First-principles data

formula & symmetry & system & theory & remark & result \\
\hline
TaO2(NO3) & P-1 & - & r2SCAN+rVV10 & - & density 5.48 g/cm³; energy above competing phases 20 meV/atom; cohesive energy 5.56 eV/atom \\
ReIr & Pmma & - & DFT-r2SCAN & - & net moment 0.0 μB per atom \\
MnScSi₂ & #59 & - & DFT-r2SCAN & - & energy of formation -0.5 eV per atom \\
CrLaS₃ & #62 & - & DFT-HSE06 & - & computed band gap 1.1 eV \\
OsThSiO & #129 & - & DFT-r2SCAN & - & energy of formation -1.9 eV per atom \\
VTiN₂(10-17) surface & #166 & - & DFT-r2SCAN & - & surface energy 2.2 J/m² \\
LaGaSiO5 & C2/c & no spin & DFT-r2SCAN & - & energy of formation -3.0 eV per atom \\
SnGaSb(20-21) surface & #186 & - & r2SCAN+rVV10 & - & surface energy 0.6 J/m² \\
Au₂CuGeP₂ & #7 & - & r2SCAN+rVV10 & - & volume 18 Å³ per atom \\
V6Fe3B & Cmcm & - & DFT-r2SCAN & - & energy of formation -0.2 eV per atom \\
Mn₃MoSm₂Si₄ & #115 & - & DFT-r2SCAN & 4f moments left out & largest atomic moment 3.48 μB; magnetisation 0.12 T; size of the spin polarisation at Fermi level 11 %; lead of parallel spins over the best other order -84 meV per magnetic atom \\
CoNaH₄ & #74 & - & DFT-r2SCAN & - & bulk modulus 50 GPa \\